DFT results

low-density non-crystalline InGaZnO$_{4}$ (mass density 5.24 g/cm³), O atom (bonded to 2 Ga and 1 Zn; 3.86 Å from the defect) at an O vacancy (charge +2; the missing O was bonded to 1 In, 1 Ga and 1 Zn; nearest metals In at 2.6 Å, Zn at 2.9 Å and Zn at 3.4 Å)
functional: DFT-r2SCAN
remark: such values missed their lab check; a learned potential made the glass; includes a lasting rearrangement of the glass
NQCC C_Q for ¹⁷O: 5.23 MHz
asymmetry parameter η of the electric field gradient tensor: 0.37

amorphous In-Ga-Zn oxide (In:Ga:Zn = 5:1:6), In atom (bonded to 5 O at 2.07 to 2.23 Å), defect-free, quenched sample 1
functional: LAK on r2SCAN geometries
remark: such values missed their lab check, which had only other elements; a learned potential made the glass; the sign means little, as η is near 1
¹¹⁵In C_Q: 207 MHz

reaction Rh(MeCp)(chd)(g) + 12 NH3(g) → Rh(s) + 12 HCN(g) + 39/2 H2(g), chd: 1,3-cyclohexadiene
functional: CCSD(T) with measured sublimation enthalpies
reaction enthalpy ΔH at T = 298 K: 19.97 eV

otherwise clean GaAs(111)B-2×2, reaction H* → H(g) (desorption of a radical) at a surface As adatom, nothing adsorbed on one neighboring As, simulation cell of 1.66 nm²
functional: HSE06-D3(BJ)//r2SCAN+rVV10
remark: not checked against measurements; the surface rearranged as it relaxed
energy cost of desorption: 1.16 eV

bare (0001) surface of α-Al$_{2}$O$_{3}$, C atom (in CH3; bonded to 3 H, and to Al of the surface) of reacted SiMe3(OH) (split into C2H7OSi (on Al and O) and CH3 (on Al)), 0.73 nm⁻² coverage
functional: PBEsol ΔSCF on r2SCAN+rVV10 geometries
remark: its lab check passed, but had no case like this; other products may be lower
binding energy E$_{b}$ of the carbon 1s level with respect to the vacuum level of the surface without adsorbates (calibrated to one measured line): 288.27 eV

aqueous cleavage of the Si-Si bond of SiF-Si under the dimer of a nine-atom cage cut from Si(100) and capped with H (a cluster model of silicon) by F⁻, with 3 extra explicit water molecules and 1 M etchant, via an associative route
functional: ωB97M-V/C-PCM//B3LYP-D4
remark: this method missed its lab check
free energy of the pre-reaction complex with respect to the isolated reactants at 25 °C: 34.0 kJ mol⁻¹
G(first intermediate, adduct) − G(separated reactants) at 25 °C: 16.6 kJ mol⁻¹
second-intermediate free energy referenced to the free reactants (bond broken, entering group bonded to the centre, 25 °C): 46.4 kJ mol⁻¹
free energy of the third intermediate, with the bond cleaved and a new group attached to the centre, with respect to the isolated reactants at 25 °C: 49.6 kJ mol⁻¹
G$_{rel}$ of the 4th TS (H transfer, 25 °C, zero at separated reactants): 50.7 kJ mol⁻¹
G(product complex) − G(separated reactants) at 25 °C: -94.9 kJ mol⁻¹

single In atom on freestanding 1T-PtSe$_{2}$ monolayer with two Se vacancies at nearest sites on opposite faces
functional: rev-vdW-DF2 on r2SCAN+rVV10 geometries
remark: not checked against measurements; may not be converged; leaving the opening costs more
through-sheet diffusion barrier from the deepest site: 0.91 eV

the gas-phase dissociation SnHCl3⁺ → SnHCl2⁺ + Cl
functional: ωB97M-V//ωB97X-D3(BJ)
remark: not checked against measurements
dissociation energy at 0 K: 0.99 eV